HISS predicts that (V_O + N) near the interface of Al0.25Ga0.75N(0001) with overlying Al2O3 (0.8 Å into the amorphous Al2O3 from interface 1, the Ga face, (0001), of Al0.25Ga0.75N against Al2O3) (remark: one site in one model; not checked against measurements) has a dissociation energy for release of a free N atom, defect charge q = +1 in both initial and final states of 3.98 eV, a dissociation energy for release of a free N atom, defect charge q = 0 in both initial and final states of 5.22 eV and a binding energy relative to an isolated N atom with the Fermi level at the conduction band minimum of Al0.25Ga0.75N (positive = bound) of 6.82 eV.